Computed values

tetragonal V₂Se₅ (I4/mmm, #139), at 4 GPa by PBEsol → (V − V0)/V0 -8.867 %
β-Fe₂PO₅, at 5 GPa by r2SCAN → (V − V0)/V0 -2.644 %
tetragonal NbZrHfVO₈ (I4̄, #82), at 1.5 GPa by r2SCAN → (V − V0)/V0 -0.765 %
tetragonal GaGeSbSe₄ (I4̄m2, #119), at 1.5 GPa by LDA → (V − V0)/V0 -2.213 %
moschelite (mercurous iodide), at 2 GPa by r2SCAN+D3(BJ) → (V − V0)/V0 -8.992 %
tetragonal MoTiK₂O₆ (P4/mmm, #123), at 20 GPa by r2SCAN → (V − V0)/V0 -8.765 %
trigonal Se (P3221), at 4.5 GPa by PBE+D3(BJ) → (V − V0)/V0 -11.33 %
orthorhombic calcium trisulfide (Pmm2, #25), at 2 GPa by PBEsol → (V − V0)/V0 -3.917 %
trigonal PbSi₂C₃ (P3m1, #156), at 1.5 GPa by PBEsol → (V − V0)/V0 -0.873 %
rhombohedral cerium monoxide (R3m, #160), at 6 GPa by PBEsol (remark: not the ground state) → (V − V0)/V0 -5.546 %
trigonal AlGa₂In₃AsN₅ (P3m1, #156), at 4 GPa by PBEsol → (V − V0)/V0 -2.917 %
hexagonal ordered In₀.₅Ga₀.₅S₀.₅Se₀.₅ (P6̄m2, #187), at 2 GPa by PBE+D3(BJ) → (V − V0)/V0 -5.346 %
tetragonal CuCo₂ (I4/mcm, #140), at 6 GPa by PBE → (V − V0)/V0 -3.369 %
tetragonal Pd₂IrCo₂Si₅ (P4mm, #99), at 9 GPa by PBEsol → (V − V0)/V0 -3.814 %
tetragonal ZrAl₂PbO₆ (P4/mmm, #123), at 8 GPa by PBEsol → (V − V0)/V0 -3.491 %
trigonal ordered WS₀.₅Se₁.₅ (P3̄m1, #164), at 1 GPa by PBE+D3(BJ) → (V − V0)/V0 -1.781 %